Relaxed structures from a DFT study of C on N's site at the coherent twin boundary through the cations on (111) in ZrN (Fm-3m)

They can include metastable forms and reference structures, such as a clean host or a free molecule. Learned potentials proposed many of the starting structures, and made any amorphous part.

A guest at one site (CN125Zr126), relaxed in r2SCAN:
252
Lattice="9.7285 0 0 -4.8643 8.4252 0 0 0 37.2119" pbc="T T T"
Zr 1.609 0.929 1.263
Zr 4.864 0.943 1.283
Zr 8.119 0.929 1.263
Zr 0 3.744 1.275
Zr 3.249 3.741 1.283
Zr 6.48 3.741 1.283
Zr -1.622 6.553 1.275
Zr 1.622 6.553 1.275
Zr 4.864 6.567 1.263
N 0 1.878 2.599
N 3.246 1.874 2.593
N 6.483 1.874 2.593
N -1.619 4.682 2.584
N 1.619 4.682 2.584
N 4.864 4.677 2.593
N -3.238 7.486 2.599
N 0 7.487 2.584
N 3.238 7.486 2.599
Zr 0 0 3.909
Zr 3.252 0.005 3.91
Zr 6.477 0.005 3.91
Zr 1.63 2.814 3.91
Zr 4.864 2.808 3.927
Zr 8.099 2.814 3.91
Zr 0 5.617 3.913
Zr 3.242 5.607 3.91
Zr 6.486 5.607 3.91
N 1.618 0.934 5.26
N 4.864 0.932 5.267
N 8.111 0.934 5.26
N 0 3.738 5.259
N 3.239 3.747 5.267
N 6.489 3.747 5.267
N -1.627 6.556 5.259
N 1.627 6.556 5.259
N 4.864 6.557 5.26
Zr 0 1.874 6.573
Zr 3.244 1.873 6.567
Zr 6.485 1.873 6.567
Zr -1.621 4.681 6.571
Zr 1.621 4.681 6.571
Zr 4.864 4.679 6.567
Zr -3.241 7.488 6.573
Zr 0 7.488 6.571
Zr 3.241 7.488 6.573
N 0 0 7.846
N 3.243 0 7.85
N 6.485 0 7.85
N -1.622 2.809 7.85
N 1.622 2.809 7.85
N -3.243 5.616 7.85
N 3.243 5.616 7.85
N 4.864 2.808 7.85
N 0 5.617 7.852
Zr 1.622 0.936 9.251
Zr 4.864 0.936 9.251
Zr 8.107 0.936 9.251
Zr 0 3.744 9.251
Zr 3.243 3.744 9.251
Zr 6.485 3.744 9.251
Zr -1.622 6.553 9.251
Zr 1.622 6.553 9.251
Zr 4.864 6.553 9.251
N 0 0 10.651
N 3.243 -0.001 10.652
N 6.486 -0.001 10.652
N -1.621 2.809 10.652
N 1.621 2.809 10.652
N 4.864 2.808 10.652
N -3.242 5.617 10.652
N 0 5.617 10.653
N 3.242 5.617 10.652
Zr 0 1.872 11.931
Zr 3.243 1.872 11.93
Zr 6.486 1.872 11.93
Zr -1.621 4.681 11.932
Zr 1.621 4.681 11.932
Zr 4.864 4.681 11.93
Zr -3.243 7.489 11.931
Zr 0 7.489 11.932
Zr 3.243 7.489 11.931
N 1.622 0.936 13.239
N 4.864 0.936 13.239
N 8.107 0.936 13.239
N 0 3.744 13.239
N 3.243 3.744 13.239
N 6.485 3.744 13.239
N -1.622 6.553 13.239
N 1.622 6.553 13.239
N 4.864 6.552 13.239
Zr 0 0 14.59
Zr 3.243 0 14.59
Zr 6.486 0 14.59
Zr -1.621 2.808 14.59
Zr 1.621 2.808 14.59
Zr 4.864 2.808 14.59
Zr -3.243 5.617 14.59
Zr 0 5.617 14.59
Zr 3.243 5.617 14.59
N 0 1.872 15.91
N 3.243 1.872 15.91
N 6.486 1.872 15.91
N -1.621 4.681 15.91
N 1.621 4.681 15.91
N 4.864 4.681 15.91
N -3.243 7.489 15.91
N 0 7.489 15.91
N 3.243 7.489 15.91
Zr 1.621 0.936 17.222
Zr 4.864 0.936 17.221
Zr 8.107 0.936 17.222
Zr 0 3.745 17.222
Zr 3.243 3.744 17.221
Zr 6.486 3.744 17.221
Zr -1.621 6.553 17.222
Zr 1.621 6.553 17.222
Zr 4.864 6.553 17.222
N 0 0 18.55
N 3.243 0 18.55
N 6.485 0 18.55
N -1.622 2.809 18.55
N 1.622 2.809 18.55
N 4.864 2.808 18.55
N -3.243 5.616 18.55
N 3.243 5.616 18.55
N 0 5.617 18.55
Zr 0 1.872 19.878
Zr 3.243 1.872 19.878
Zr 6.486 1.872 19.878
Zr -1.621 4.681 19.879
Zr 1.621 4.681 19.879
Zr 4.864 4.681 19.878
Zr -3.243 7.489 19.878
Zr 0 7.489 19.879
Zr 3.243 7.489 19.878
N 1.621 0.936 21.19
N 4.864 0.936 21.19
N 8.107 0.936 21.19
N 0 3.744 21.19
N 3.243 3.745 21.19
N 6.486 3.745 21.19
N -1.622 6.553 21.19
N 1.622 6.553 21.19
N 4.864 6.553 21.19
Zr 0 0 22.51
Zr 3.243 0 22.51
Zr 6.486 0 22.51
Zr -1.621 2.808 22.51
Zr 1.621 2.808 22.51
Zr 4.864 2.808 22.509
Zr -3.243 5.617 22.51
Zr 0 5.617 22.51
Zr 3.243 5.617 22.51
N 0 1.873 23.861
N 3.243 1.872 23.861
N 6.486 1.872 23.861
N -1.621 4.681 23.861
N 1.621 4.681 23.861
N 4.864 4.681 23.861
N -3.242 7.489 23.861
N 0 7.489 23.861
N 3.242 7.489 23.861
Zr 1.621 0.936 25.169
Zr 4.864 0.936 25.168
Zr 8.107 0.936 25.169
Zr 0 3.744 25.17
Zr 3.243 3.745 25.168
Zr 6.486 3.745 25.168
Zr -1.622 6.553 25.17
Zr 1.622 6.553 25.17
Zr 4.864 6.553 25.169
N 0 0 26.449
N 3.243 0.001 26.448
N 6.486 0.001 26.448
N -1.622 2.808 26.448
N 1.622 2.808 26.448
N 4.864 2.808 26.447
N -3.243 5.616 26.448
N 0 5.617 26.448
N 3.243 5.616 26.448
Zr 0 1.872 27.849
Zr 3.242 1.872 27.849
Zr 6.486 1.872 27.849
Zr -1.621 4.681 27.848
Zr 1.621 4.681 27.848
Zr 4.864 4.681 27.849
Zr -3.243 7.489 27.849
Zr 0 7.489 27.848
Zr 3.243 7.489 27.849
N 3.243 0 29.25
N 6.485 0 29.25
N -1.621 2.809 29.25
N 1.621 2.809 29.25
N 4.864 2.808 29.248
N -3.242 5.616 29.25
N 0 5.617 29.249
N 3.242 5.616 29.25
N 0 0 29.253
Zr 1.623 0.937 30.527
Zr 4.864 0.937 30.529
Zr 8.105 0.937 30.527
Zr 0 3.746 30.533
Zr 3.244 3.744 30.529
Zr 6.485 3.744 30.529
Zr -1.62 6.552 30.533
Zr 1.62 6.552 30.533
Zr 4.864 6.551 30.527
N 0 1.868 31.84
N 3.237 1.869 31.841
N 6.491 1.869 31.841
N -1.625 4.679 31.833
N 1.625 4.679 31.833
N 4.864 4.687 31.841
N -3.247 7.491 31.84
N 0 7.493 31.833
N 3.247 7.491 31.84
Zr 0 0 33.191
Zr -1.622 2.818 33.19
Zr 1.622 2.818 33.19
Zr 4.864 2.808 33.187
Zr -3.234 5.611 33.19
Zr 0 5.617 33.173
Zr 3.234 5.611 33.19
Zr -1.613 8.421 33.19
Zr 1.613 8.421 33.19
N 1.626 0.939 34.501
N 4.864 0.939 34.516
N 8.102 0.939 34.501
N 0 3.748 34.507
N 3.245 3.743 34.516
N 6.484 3.743 34.516
N 4.864 6.547 34.501
N -1.618 6.551 34.507
N 1.618 6.551 34.507
Zr 0 1.858 35.837
Zr 3.243 1.872 35.825
Zr 6.486 1.872 35.825
Zr -1.615 4.684 35.817
Zr 1.615 4.684 35.817
Zr 4.864 4.681 35.825
Zr -3.255 7.496 35.837
Zr 0 7.482 35.817
Zr 3.255 7.496 35.837
C 0 0 37.156
N 3.258 0 37.156
N 6.47 0 37.156
N -1.629 2.822 37.156
N 1.629 2.822 37.156
N 4.864 2.808 37.154
N -3.235 5.604 37.156
N 0 5.617 37.158
N 3.235 5.604 37.156
